Calculated properties

Task: estimate the ωB97M-V without VV10//ωB97X-D3(BJ) result for gaseous c-Si5H10 (name: cyclopentasilane).
Answer: dipole moment 0.10 D and mean static electronic polarizability 22.3 Å³

Task: estimate the ωB97X-D3(BJ) result for gaseous Ti(SiH3)CpCl2.
Answer: dipole moment 4.17 D

Q: What does ωB97X-D3(BJ) give for gaseous triplet RuH(N(SiH3)2)(tmm)(CO)2 (tmm: trimethylenemethane) (remark: a species has a lower, rearranged form; a species is a high-lying triplet, not what would really form)?
A: The dipole moment is 3.62 D.

Task: estimate the PBE0-D3(BJ) result for gaseous [GaH2(OH)]2.
Answer: dipole moment 0.00 D, HOMO energy -8.03 eV, calculated HOMO-LUMO gap 7.24 eV, zero-point energy 152.7 kJ/mol, standard entropy at 298 K 343 J/(mol K) and harmonic wavenumber of the strongest infrared band 2009 cm-1

Task: estimate the ωB97M-V without VV10//ωB97X-D3(BJ) result for gaseous OsOF3 (name: trifluorooxoosmium).
Answer: dipole moment 1.14 D

Task: estimate the scalar-relativistic r²SCAN result for the Ge–Rb pair (neutral atoms, isolated) (lowest electronic state found, positive if the Rb end is positive).
Answer: dipole moment (1.3 Å apart) 5.71 D, dipole moment (1.4 Å apart) 5.95 D, dipole moment (1.5 Å apart) 6.15 D, dipole moment (1.6 Å apart) 6.32 D, dipole moment (1.8 Å apart) 6.59 D and dipole moment (2 Å apart) 6.85 D

Task: estimate the rev-vdW-DF2 result for gaseous Ru(C12H27P)2(C3H5O3)2(CO)2 (C12H27P has SMILES CCCCP(CCCC)CCCC, C3H5O3 has SMILES COCC(=O)[O-]) (from the crystal with space group C2/c, 2 formula units per primitive cell).
Answer: dipole moment 0.65 D, mean Ru-C bond length 1.868 Å, mean Ru-O bond length 2.109 Å and mean Ru-P bond length 2.396 Å

Q: What does ωB97X-D3(BJ) give for gaseous RuH(SiH3)(acac)2(CO) (acac: acetylacetonate) (remark: a species has a lower, rearranged form)?
A: The dipole moment is 3.92 D.

Q: What does ωB97M-V without VV10//ωB97X-D3(BJ) give for gaseous Mg(O2CH)2 (name: bis(formato)magnesium)?
A: The dipole moment is 0.00 D.

Task: estimate the PBE0-D3(BJ) result for gaseous SnCl4(C2H4).
Answer: dipole moment 0.77 D, HOMO energy -8.10 eV, calculated HOMO-LUMO gap 4.98 eV, zero-point energy 149.8 kJ/mol, standard entropy at 298 K 477 J/(mol K) and harmonic wavenumber of the strongest infrared band 400 cm-1

Task: estimate the ωB97M-V without VV10//ωB97X-D3(BJ) result for gaseous Hf(MeCp) (name: (methylcyclopentadienyl)hafnium).
Answer: dipole moment 1.61 D

Q: What does PBE0-D3(BJ) give for gaseous La(acnac)3 (acnac: 4-methylamino-3-penten-2-onato)?
A: The dipole moment is 1.42 D, the HOMO energy is -5.64 eV, the calculated HOMO-LUMO gap is 4.84 eV, the zero-point energy is 1201.0 kJ/mol, the standard entropy at 298 K is 839 J/(mol K) and the harmonic wavenumber of the strongest infrared band is 1579 cm-1.

Task: estimate the ωB97M-V without VV10//ωB97X-D3(BJ) result for gaseous CoOF (name: fluorooxocobalt).
Answer: dipole moment 0.06 D

Task: estimate the ωB97M-V without VV10//ωB97X-D3(BJ) result for gaseous TaCl4(OiPr) (name: tetrachloro(isopropoxo)tantalum).
Answer: dipole moment 4.18 D

Q: What does PBE0-D3(BJ) give for gaseous LaMe3?
A: The dipole moment is 4.67 D, the HOMO energy is -6.10 eV, the calculated HOMO-LUMO gap is 4.56 eV, the zero-point energy is 256.8 kJ/mol, the standard entropy at 298 K is 407 J/(mol K) and the harmonic wavenumber of the strongest infrared band is 425 cm-1.

Q: What does ωB97M-V without VV10//ωB97X-D3(BJ) give for gaseous SnCl3(NHMe) (name: trichloro(methylamido)tin)?
A: The dipole moment is 2.69 D.

Q: What does ωB97M-V without VV10//ωB97X-D3(BJ) give for gaseous AlBrI (name: bromoiodoaluminium)?
A: The dipole moment is 1.42 D.

Q: What does ωB97X-D3(BJ) give for gaseous TiBr3Cl?
A: The dipole moment is 0.17 D.

Q: What does ωB97M-V without VV10//ωB97X-D3(BJ) give for gaseous Pt(cod) (name: (1,5-cyclooctadiene)platinum)?
A: The dipole moment is 0.36 D.

Task: estimate the scalar-relativistic r²SCAN result for the Al–Bi pair (neutral atoms, isolated) (lowest electronic state found, positive if the Bi end is positive).
Answer: dipole moment (0.25 Å apart) 0.30 D, dipole moment (0.3 Å apart) 1.51 D, dipole moment (0.35 Å apart) 2.54 D, dipole moment (0.4 Å apart) 2.50 D, dipole moment (0.45 Å apart) -0.42 D and dipole moment (0.5 Å apart) -0.95 D

Task: estimate the PBE0-D3(BJ) result for gaseous Ni(allyl)2.
Answer: dipole moment 0.00 D, HOMO energy -6.37 eV, calculated HOMO-LUMO gap 6.18 eV, zero-point energy 371.0 kJ/mol, standard entropy at 298 K 355 J/(mol K) and harmonic wavenumber of the strongest infrared band 906 cm-1

Task: estimate the ωB97X-D3(BJ) result for gaseous Rh(hfac)(CO) (hfac: hexafluoroacetylacetonate).
Answer: dipole moment 1.50 D

Q: What does scalar-relativistic r²SCAN give for the Se–Sr pair (neutral atoms, isolated) (lowest electronic state found, positive if the Sr end is positive)?
A: The dipole moment (0.3 Å apart) is -0.40 D, the dipole moment (0.35 Å apart) is -3.18 D, the dipole moment (0.4 Å apart) is 1.38 D, the dipole moment (0.45 Å apart) is 1.65 D, the dipole moment (0.5 Å apart) is 1.40 D and the dipole moment (0.6 Å apart) is 2.18 D.

Task: estimate the PBE0-D3(BJ) result for gaseous Ge(NMe2)2(OiPr)2.
Answer: dipole moment 0.26 D, HOMO energy -6.22 eV, calculated HOMO-LUMO gap 5.99 eV, zero-point energy 950.3 kJ/mol, standard entropy at 298 K 630 J/(mol K) and harmonic wavenumber of the strongest infrared band 1008 cm-1